Computed values

We ran DFT-PBEsol on Al2Se3S2 (Cm) and found that its heat of formation is -0.63 eV atom⁻¹.

We ran DFT-PBEsol on HfZr3VO10 (R3m) and found that its heat of formation is -3.24 eV atom⁻¹.

We ran DFT (LDA) on MgZnSi2O6 (P3m1, no. 156) (remark: doubtful: it includes the strain energy of another functional's geometry) and found that its heat of formation is -2.33 eV atom⁻¹.

We ran DFT-r2SCAN on SnGe5Pb2 (Pmm2, no. 25) and found that its heat of formation is 0.16 eV atom⁻¹.

We ran PET-OMat-S (machine-learned potential) on MnCuS2 (R-3m, no. 166) and found that its heat of formation is -0.40 eV atom⁻¹.

When CoPt3 (P4/nmm, no. 129) is calculated with r²SCAN-L (remark: doubtful: it includes the strain energy of another functional's geometry), the heat of formation is 0.01 eV atom⁻¹.

When Pb3STe2 (P-3m1) is calculated with optB88-vdW, the heat of formation is -0.53 eV atom⁻¹.

When UCo2Ge2 (I4/mmm, no. 139) is calculated with DFT-r2SCAN (remark: doubtful), the heat of formation is -0.33 eV atom⁻¹.

When URh2Ge2 (Fmmm, no. 69) is calculated with DFT-r2SCAN, the heat of formation is -0.73 eV atom⁻¹.

We ran MACE-MPA-0 (machine-learned potential) on zinc-blende CdSe (F-43m) (remark: doubtful: it includes the strain energy of another functional's geometry) and found that its heat of formation is -0.62 eV atom⁻¹. When CdSe (hexagonal, P63mc) is measured, the formation enthalpy is -144.8 kJ/mol (298 K).

We ran MS0 on SnGe4C (Cm, no. 8) (remark: doubtful: it includes the strain energy of another functional's geometry) and found that its heat of formation is 0.41 eV atom⁻¹.

We ran SOGGA11 on InAl4P4Sb (Imm2) and found that its heat of formation is -0.53 eV atom⁻¹.